Simulation summary

non-crystalline Ga-Zn oxide of metal composition Ga:Zn = 1:1, O atom (bonded to 1 Ga and 2 Zn; 2.84 Å from the defect) at interstitial H (charge +1; as a hydroxyl; nearest metals Zn at 2.3 Å, Ga at 2.3 Å, Zn at 2.4 Å, Ga at 2.6 Å and Ga at 2.6 Å) by r2SCAN (remark: such values missed their lab check; a learned potential made the glass) -> quadrupole coupling C_Q of ¹⁷O 4.33 MHz, field-gradient asymmetry η 0.61
amorphous indium gallium zinc oxide with an atomic ratio of In:Ga:Zn = 5:1:3, O atom (bonded to 4 In; 2.97 Å from the defect) at an O vacancy holding one H (charge +1; as H on metal; the missing O was bonded to 2 In and 2 Zn; nearest metals Zn at 1.9 Å, Zn at 2.0 Å, In at 2.2 Å, In at 2.4 Å and Ga at 3.3 Å) by LAK on r²SCAN geometries (remark: such values missed their lab check; a learned potential made the glass) -> quadrupole coupling C_Q of ¹⁷O 2.64 MHz
amorphous In-Ga-Zn oxide (In:Ga:Zn = 1:3:6), O atom (bonded to 2 In, 1 Ga and 1 Zn; 3.85 Å from the defect) at interstitial H (charge -1; as H on metal; nearest metals Zn at 1.6 Å, Zn at 1.8 Å, Ga at 2.5 Å, Zn at 3.1 Å and In at 3.2 Å) by LAK on r²SCAN geometries (remark: such values missed their lab check; a learned potential made the glass; usually not the lowest form at this charge) -> quadrupole coupling C_Q of ¹⁷O 2.36 MHz
amorphous indium gallium zinc oxide with an atomic ratio of In:Ga:Zn = 2:1:2, O atom (bonded to 2 In and 2 Zn; to 2 In and 1 Zn without the defect; 2.98 Å from the defect) at an O vacancy with one H 3.2 Å away (charge -1; as H on metal; the missing O was bonded to 1 In, 1 Ga and 2 Zn; the metals nearest to the vacant site are Ga at 1.5 Å, In at 1.9 Å, Zn at 2.2 Å, In at 3.0 Å and In at 3.6 Å) by HSE06 on r²SCAN geometries (remark: such values missed their lab check; a learned potential made the glass; metals trap two of the electrons, and in HSE06 such forms are almost never as stable as charge +1) -> quadrupole coupling C_Q of ¹⁷O -2.74 MHz
amorphous In2O3, O atom (bonded to 4 In; 3.26 Å from the defect) at an O vacancy holding one H (charge +1; as H on metal; the missing O was bonded to 4 In; nearest metals In at 2.3 Å, In at 2.4 Å, In at 2.5 Å, In at 2.6 Å and In at 3.5 Å) by r2SCAN (remark: such values missed their lab check; a learned potential made the glass) -> quadrupole coupling C_Q of ¹⁷O -0.65 MHz, field-gradient asymmetry η 0.46
non-crystalline In-Ga oxide of metal composition In:Ga = 1:2, O atom (bonded to 1 In and 2 Ga; 2.86 Å from the defect) at an O vacancy holding one H (charge +1; as H on metal; the missing O was bonded to 1 In and 2 Ga; nearest metals Ga at 1.9 Å, In at 2.2 Å, Ga at 2.3 Å, Ga at 3.1 Å and Ga at 3.7 Å) by r2SCAN (remark: such values missed their lab check; a learned potential made the glass) -> quadrupole coupling C_Q of ¹⁷O 4.79 MHz, field-gradient asymmetry η 0.26
non-crystalline Ga-Zn oxide of metal composition Ga:Zn = 1:5, O atom (bonded to 1 Ga and 2 Zn; 2.95 Å from the defect) at an O vacancy (charge +2; the missing O was bonded to 4 Zn; nearest metals Zn at 2.1 Å, Zn at 2.4 Å, Zn at 2.5 Å, Zn at 2.5 Å and Zn at 3.0 Å) by HSE06 on r²SCAN geometries (remark: such values missed their lab check; a learned potential made the glass) -> quadrupole coupling C_Q of ¹⁷O 5.11 MHz
non-crystalline In-Ga oxide of metal composition In:Ga = 3:1, O atom (of a hydroxyl; neighbours In at 2.21 Å (which has 5 O), In at 2.24 Å (6 O), In at 2.25 Å (6 O); H at 0.970 Å; 0.97 Å from the defect) at an O vacancy holding two H (charge +2; as one H on metal and a hydroxyl; the missing O was bonded to 3 In and 1 Ga; nearest metals In at 2.1 Å, Ga at 2.2 Å, In at 2.2 Å, In at 2.5 Å and In at 3.4 Å) by HSE06 on r²SCAN geometries (remark: such values missed their lab check; a learned potential made the glass) -> quadrupole coupling C_Q of ¹⁷O -6.21 MHz, field-gradient asymmetry η 0.42
amorphous indium gallium zinc oxide with an atomic ratio of In:Ga:Zn = 4:1:1, O atom (bonded to 4 In at 2.17 to 2.34 Å), pristine, quenched model 6 by r2SCAN (remark: such values missed their lab check; a learned potential made the glass) -> quadrupole coupling C_Q of ¹⁷O -2.73 MHz, field-gradient asymmetry η 0.07
non-crystalline In-Zn oxide of metal composition In:Zn = 2:1, O atom (bonded to 2 In and 1 Zn at 1.98 to 2.25 Å), pristine, quenched model 7 by r2SCAN (remark: such values missed their lab check; a learned potential made the glass) -> quadrupole coupling C_Q of ¹⁷O 3.73 MHz, field-gradient asymmetry η 0.50
amorphous indium gallium zinc oxide with an atomic ratio of In:Ga:Zn = 1:4:1, O atom (bonded to 2 Ga and 1 Zn; 3.37 Å from the defect) at interstitial H (charge +1; as a hydroxyl; nearest metals Ga at 2.4 Å, Zn at 2.5 Å, In at 2.6 Å, In at 2.8 Å and Zn at 3.4 Å) by HSE06 on r²SCAN geometries (remark: such values missed their lab check; a learned potential made the glass) -> quadrupole coupling C_Q of ¹⁷O 5.96 MHz
non-crystalline Ga-Zn oxide of metal composition Ga:Zn = 2:1, O atom (bonded to 2 Ga and 1 Zn; 2.87 Å from the defect) at an O vacancy (charge 0; the missing O was bonded to 2 Ga and 1 Zn; nearest metals Ga at 1.5 Å, Ga at 1.5 Å, Zn at 2.3 Å, Ga at 2.9 Å and Ga at 3.3 Å) by r2SCAN (remark: such values missed their lab check; a learned potential made the glass) -> quadrupole coupling C_Q of ¹⁷O 5.17 MHz, field-gradient asymmetry η 0.07
amorphous indium gallium zinc oxide with an atomic ratio of In:Ga:Zn = 2:1:3, O atom (bonded to 1 In, 1 Ga and 2 Zn; 3.22 Å from the defect) at an O vacancy (charge 0; the missing O was bonded to 2 In and 1 Zn; nearest metals Zn at 1.3 Å, In at 2.1 Å, In at 2.2 Å, Ga at 2.9 Å and Ga at 3.0 Å) by HSE06 on r²SCAN geometries (remark: such values missed their lab check; a learned potential made the glass) -> quadrupole coupling C_Q of ¹⁷O 2.20 MHz
non-crystalline In-Zn oxide of metal composition In:Zn = 1:5, O atom (bonded to 2 In and 2 Zn; 2.65 Å from the defect) at an O vacancy (charge +2; the missing O was bonded to 1 In and 3 Zn; nearest metals Zn at 1.7 Å, Zn at 1.9 Å, Zn at 2.5 Å, In at 2.7 Å and Zn at 3.3 Å) by HSE06 on r²SCAN geometries (remark: such values missed their lab check; a learned potential made the glass; includes a lasting rearrangement of the glass) -> quadrupole coupling C_Q of ¹⁷O 1.88 MHz
non-crystalline Ga-Zn oxide of metal composition Ga:Zn = 5:1, O atom (bonded to 2 Ga and 1 Zn; 3.30 Å from the defect) at an O vacancy holding two H (charge 0; as two H on metals; the missing O was bonded to 3 Ga; nearest metals Ga at 1.7 Å, Ga at 1.9 Å, Ga at 2.1 Å, Zn at 2.9 Å and Ga at 3.0 Å) by r2SCAN (remark: such values missed their lab check; a learned potential made the glass) -> quadrupole coupling C_Q of ¹⁷O 4.62 MHz, field-gradient asymmetry η 0.42
amorphous-phase Ga2O3, O atom (bonded to 3 Ga; 3.16 Å from the defect) at interstitial H (charge +1; as a hydroxyl; nearest metals Ga at 2.5 Å, Ga at 2.5 Å, Ga at 2.6 Å, Ga at 2.8 Å and Ga at 2.8 Å) by r2SCAN (remark: such values missed their lab check; a learned potential made the glass) -> quadrupole coupling C_Q of ¹⁷O 4.94 MHz, field-gradient asymmetry η 0.59
amorphous indium gallium zinc oxide with an atomic ratio of In:Ga:Zn = 3:1:1, O atom (bonded to 3 In and 1 Ga; 3.09 Å from the defect) at an O vacancy (charge +2; the missing O was bonded to 1 In, 1 Ga and 1 Zn; nearest metals In at 2.1 Å, Ga at 2.1 Å, Zn at 2.4 Å, In at 3.2 Å and Ga at 3.3 Å) by r2SCAN (remark: such values missed their lab check; a learned potential made the glass; the sign means little, as η is near 1) -> quadrupole coupling C_Q of ¹⁷O 3.26 MHz, field-gradient asymmetry η 0.94
non-crystalline In-Ga oxide of metal composition In:Ga = 1:5, O atom (bonded to 4 Ga at 1.93 to 2.17 Å), pristine, quenched model 8 by r2SCAN (remark: such values missed their lab check; a learned potential made the glass) -> quadrupole coupling C_Q of ¹⁷O -2.84 MHz, field-gradient asymmetry η 0.23
non-crystalline In-Zn oxide of metal composition In:Zn = 1:1, O atom (bonded to 2 In and 2 Zn; 3.35 Å from the defect) at an O vacancy holding one H (charge -1; as H on metal; the missing O was bonded to 1 In and 2 Zn; nearest metals Zn at 1.7 Å, Zn at 1.9 Å, In at 2.1 Å, Zn at 3.3 Å and Zn at 3.5 Å) by HSE06 on r²SCAN geometries (remark: such values missed their lab check; a learned potential made the glass; it may ionize in a larger cell; metals trap two of the electrons, and in HSE06 such forms are almost never as stable as charge +1) -> quadrupole coupling C_Q of ¹⁷O -2.68 MHz
underdense amorphous InGaZnO4 of density 4.75 g/cm³, O atom (bonded to 1 In and 2 Ga; 3.92 Å from the defect) at an O vacancy with one H 3.0 Å away (charge -1; as H on metal; the missing O was bonded to 2 In and 1 Zn; the metals nearest to the vacant site are In at 1.4 Å, In at 2.4 Å, Zn at 2.6 Å, Ga at 3.1 Å and In at 3.7 Å) by r2SCAN (remark: such values missed their lab check; a learned potential made the glass; metals trap two of the electrons, and in HSE06 such forms are almost never as stable as charge +1) -> quadrupole coupling C_Q of ¹⁷O 5.47 MHz, field-gradient asymmetry η 0.56
amorphous indium gallium zinc oxide with an atomic ratio of In:Ga:Zn = 1:1:4, O atom (bonded to 1 In, 1 Ga and 2 Zn; 3.17 Å from the defect) at an O vacancy (charge 0; the missing O was bonded to 1 In and 3 Zn; nearest metals Zn at 1.5 Å, Zn at 1.6 Å, Zn at 1.6 Å, In at 2.4 Å and Zn at 3.6 Å) by r2SCAN (remark: such values missed their lab check; a learned potential made the glass) -> quadrupole coupling C_Q of ¹⁷O 3.73 MHz, field-gradient asymmetry η 0.24
amorphous indium gallium zinc oxide with an atomic ratio of In:Ga:Zn = 4:2:3, O atom (bonded to 2 In, 1 Ga and 1 Zn; 3.65 Å from the defect) at an O vacancy holding one H (charge -1; as H on metal; the missing O was bonded to 1 In, 1 Ga and 2 Zn; nearest metals Zn at 1.6 Å, Ga at 1.7 Å, Zn at 2.0 Å, In at 2.6 Å and Zn at 3.2 Å) by HSE06 on r²SCAN geometries (remark: such values missed their lab check; a learned potential made the glass; it may ionize in a larger cell; metals trap two of the electrons, and in HSE06 such forms are almost never as stable as charge +1) -> quadrupole coupling C_Q of ¹⁷O -2.72 MHz
amorphous In-Ga-Zn oxide (In:Ga:Zn = 2:3:1), O atom (bonded to 2 Ga and 1 Zn; 2.81 Å from the defect) at interstitial H (charge -1; as a hydroxyl; nearest metals Zn at 2.3 Å, Zn at 2.4 Å, In at 2.6 Å, Ga at 2.6 Å and Ga at 2.7 Å) by LAK on r²SCAN geometries (remark: such values missed their lab check; a learned potential made the glass; metals trap two of the electrons, and in HSE06 such forms are almost never as stable as charge +1; includes a lasting rearrangement of the glass) -> quadrupole coupling C_Q of ¹⁷O 4.21 MHz
amorphous indium gallium zinc oxide with an atomic ratio of In:Ga:Zn = 3:2:1, O atom (bonded to 1 In, 1 Ga and 1 Zn; 3.33 Å from the defect) at an O vacancy holding one H (charge -1; as H on metal; the missing O was bonded to 1 In, 2 Ga and 1 Zn; nearest metals Ga at 1.8 Å, Ga at 2.2 Å, In at 2.5 Å, Ga at 3.0 Å and Zn at 3.2 Å) by LAK on r²SCAN geometries (remark: such values missed their lab check; a learned potential made the glass; it may ionize in a larger cell; metals trap two of the electrons, and in HSE06 such forms are almost never as stable as charge +1; includes a lasting rearrangement of the glass; the sign means little, as η is near 1) -> quadrupole coupling C_Q of ¹⁷O -4.28 MHz